Calculated properties

* hcp Cd: optB88-vdW (remark: doubtful: it relaxed to a cell whose proportions differ from the given one's by over 8%) frequency of the lowest Γ-point optical mode (negative values denote imaginary frequencies) 45.88 cm^-1
* B4NP2As (space group P3m1), at 10 GPa: optB88-vdW volume 10.4 Å³ per atom
* La2PdAuAg4 (space group P1): GGA-PBEsol DOS within ~0.4 eV of EF 0.358 states/eV per atom
* tetragonal Ca₃BiClBr₂ (space group P4/mmm, #123): SCAN formation energy from the elements -1.94 eV per atom